Calculated properties

| Crystal | Space group | System | Functional | Remark | Result |
|---|---|---|---|---|---|
| wurtzite InN | P63mc | Mg on In's site, charge -1, no free-carrier scattering, 1e20 defects/cm³, 300 K, relaxation-time approximation | HSE06 (partly with r²SCAN force constants) + T-matrix and Boltzmann transport | the same calculation in r2SCAN missed its lab check on dopants that give free carriers; the defect's scattering is probably a little low | frequency below which phonons contribute 50% of κL 1.7 THz; phonon mean free path ℓ at which the normalised accumulated κ is 50% 460 nm |
| 3C-silicon carbide | - | carbon-site iodine, BTE-RTA, T = 300 K, q = +3, n_def = 1e20 cm⁻³, carrier-phonon scattering not included | HSE06 (partly with r²SCAN force constants) + T-matrix and Boltzmann transport | the same calculation in r2SCAN missed its lab check on dopants that give free carriers; the defect's scattering is probably a little low; may not be converged in the phonon mesh; from a small supercell, whose images affect the defect strongly | frequency below which phonons contribute 50% of κL 2.1 THz; phonon mean free path ℓ at which the normalised accumulated κ is 50% 1100 nm |
| zinc blende boron arsenide | - | boron-site tungsten, defect charge -1, off-center W resembling an interstitial next to a vacancy, scattering by free carriers excluded, 1e20 defects per cm³, at 300 K within the RTA | HSE06 (partly with r²SCAN force constants) + T-matrix and Boltzmann transport | the same calculation in r2SCAN missed its lab check on dopants that give free carriers; rough, as its electronic state depends on the k-points; rough, as it relaxed to another structure than r2SCAN's; that move may be an artifact of one k-point | frequency below which phonons contribute 50% of κL 1.1 THz; phonon mean free path ℓ at which the normalised accumulated κ is 50% 2300 nm |
| diamond cubic silicon | Fd3̄m, no. 227 | substitutional cobalt, BTE-RTA, T = 300 K, q = +1, n_def = 1e20 cm⁻³, carrier-phonon scattering not included | HSE06 (partly with r²SCAN force constants) + T-matrix and Boltzmann transport | the same calculation in r2SCAN missed its lab check on dopants that give free carriers; from a small supercell, whose images affect the defect strongly | frequency below which phonons contribute 50% of κL 1.6 THz; phonon mean free path ℓ at which the normalised accumulated κ is 50% 1800 nm |
| cassiterite (stannic oxide) | - | at 300 K within the relaxation time approximation | HSE06 (partly with r²SCAN force constants) + Boltzmann transport (3- and 4-phonon and isotope scattering) | - | frequency below which phonons contribute 10% of κL 0.80 THz; frequency below which phonons contribute 50% of κL 3.1 THz; frequency below which phonons contribute 90% of κL 7.3 THz |
| magnesia (MgO) | Fm3̄m, no. 225 | magnesium-site gallium, BTE-RTA, T = 300 K, q = +1, n_def = 1e20 cm⁻³, carrier-phonon scattering not included | PBEsol (partly with r²SCAN force constants) + T-matrix and Boltzmann transport | the same calculation in r2SCAN missed its lab check on dopants that give free carriers; the defect's scattering is probably a little low | frequency below which phonons contribute 50% of κL 6.5 THz; phonon mean free path ℓ at which the normalised accumulated κ is 50% 27 nm |
| zinc blende Ge₀.₅Si₀.₅ | - | silicon-site boron, ordered model, q = -1, n_def = 1×10²⁰ cm⁻³, T = 300 K, BTE-RTA without phonon-carrier scattering | HSE06 (partly with r²SCAN force constants) + T-matrix and Boltzmann transport | the same calculation in r2SCAN missed its lab check on dopants that give free carriers; the real, disordered material conducts heat much less well | frequency below which phonons contribute 50% of κL 1.9 THz; phonon mean free path ℓ at which the normalised accumulated κ is 50% 1100 nm |
| wurtzite beryllia | - | beryllium-site lithium, BTE-RTA, T = 300 K, q = -1, n_def = 1e20 cm⁻³, carrier-phonon scattering not included | PBEsol (partly with r²SCAN force constants) + T-matrix and Boltzmann transport | the same calculation in r2SCAN missed its lab check on dopants that give free carriers; the defect's scattering is probably a little low | frequency below which phonons contribute 50% of κL 8.1 THz; phonon mean free path ℓ at which the normalised accumulated κ is 50% 64 nm |